Experimentally, unstrained ZrTiO4 (orthorhombic, Pbcn) has a density of 5.15 g/cm³ (theoretical density from unit cell). ZrTiO₄ [Cmmm, no. 65] (ε_biax = +1.6% in the (100) plane) was studied in DFT-PBE, where its lattice constant a equals 6.658 Å, its lattice constant b equals 6.888 Å, its lattice constant c equals 3.183 Å, its density equals 4.620 g/cm³, its mean distance to the nearest neighbour equals 2.015 Å and its shortest distance from Ti to its first shell of neighbours equals 1.971 Å.

Mg₃PAs [Pmm2, no. 25] was studied in DFT-PBEsol, where its lattice constant a equals 4.231 Å, its lattice constant b equals 4.334 Å, its lattice constant c equals 6.199 Å, its density equals 2.612 g/cm³, its mean distance to the nearest neighbour equals 2.608 Å and its shortest distance from P to its first shell of neighbours equals 2.583 Å.

As measured, TiSi (FeB type, Pnma) has a density of 4.34 g/cm³. TiSi [Cmmm, no. 65] was studied in DFT-PBEsol, where its lattice constant a equals 3.625 Å, its lattice constant b equals 4.116 Å, its lattice constant c equals 3.794 Å, its density equals 4.456 g/cm³, its mean distance to the nearest neighbour equals 2.624 Å and its shortest distance from Si to its first shell of neighbours equals 2.624 Å.

GaAl₃O₆ [R3, no. 146] was studied in DFT-PBEsol, where its lattice constant a equals 4.832 Å, its lattice constant c equals 13.12 Å, its density equals 4.631 g/cm³, its mean distance to the nearest neighbour equals 1.873 Å, its shortest distance from Al to its first shell of neighbours equals 1.867 Å and its longest distance from Al to its first shell of neighbours equals 1.984 Å.